According to r2SCAN+rVV10, a surface Co atom (bonded to H and 9 Co; level with the adsorbate-free surface's top heavy atom; one of 2 alike) beside the adsorbed product of the step OMe* → H2C=O* + H* (earlier: OMe is adsorbed alone) on clean Co(0001) (surface concentration Γ = 1.19 nm⁻²) (remark: the product may have lower forms) has a r(Co-H) of 1.76 Å, a shortest Co–Co bond length of 2.39 Å and a longest Co–Co bond length of 2.52 Å.
According to HSE06 on r2SCAN geometries, a Zn atom (bonded to 4 O; 3.78 Å from the defect) at an O vacancy with one H 2.5 Å away (charge -1; as H on metal; the missing O was bonded to 3 In and 1 Ga; the metals nearest to the vacant site are Ga at 1.6 Å, In at 2.1 Å, In at 2.2 Å, In at 2.4 Å and In at 3.6 Å) in amorphous oxide with a metal composition of In:Ga:Zn = 10:1:1 (remark: such values missed their lab check; a learned potential made the glass; the structure isn't a minimum in HSE06; metals trap two of the electrons, and in HSE06 such forms are almost never as stable as charge +1) has a C_Q(⁶⁷Zn) of 27.6 MHz.